DFT results

We ran RPBE on rescaled rev-vdW-DF2 geometries on O at a subsurface interstitial site of the N-terminated ε-phase TaN(10-11) surface (the most weakly bound atom of an adsorbed layer of 4.8 O atoms/nm² (4 per cell), with the others left on the surface, most stable site 2.15 to 4.3 Å deep) (remark: the same calculation in rev-vdW-DF2 missed its lab check on pure metals) and found that its energy difference ΔE with respect to O at the surface adsorption site is 1.35 eV.